formula & case & functional & remark & Hf 4f7/2 binding energy shift relative to the substrate peak [eV] & ΔBE_initial(Hf 4f7/2) vs. substrate peak [eV] & final-state contribution to the Hf 4f7/2 core-level shift relative to the substrate peak [eV] \\
\hline
hydroxylated monoclinic HfO2(-111), with 2.3 terminal OH, 2.3 bridging OH and 2.3 H2O per nm² & surface Hf atom (bonded to 6 O, and to O of the adsorbate; 2.0 Å below the adsorbate-free surface's top heavy atom) beside intact adsorbed H2O, coverage 0.76 per nm² & r²SCAN ΔSCF on r²SCAN+rVV10 geometries & its lab check passed, but had no case like this; less sure for a transition metal in a compound & 0.26 & 0.10 & 0.16 \\